crystal, case, functional, remark, result
CH₂CCHC/Ru(0001), -, rev-vdW-DF2, -, q_Bader(ads) -0.89 e; work function change upon adsorption at one adsorbate per 1.02 nm² -0.33 eV; maximum harmonic vibrational wavenumber of the adsorbate 3017 1/cm
HCOOH adsorbed on Mo(110) with an O precoverage of 10.7 nm⁻², periodic surface cell of 1.12 square nanometres, rev-vdW-DF2, the layer rearranges into a lower form than its reference, q_Bader(ads) 0.05 e; work function shift upon adsorption -0.81 eV; maximum harmonic vibrational wavenumber of the adsorbate 3053 1/cm